At the r²SCAN level, NaSbF6 (space group Fm-3m) (remark: doubtful) shows a shortest Na nearest-neighbour distance of 2.245 Å and a longest center-to-vertex distance in the Na coordination polyhedron of 2.245 Å.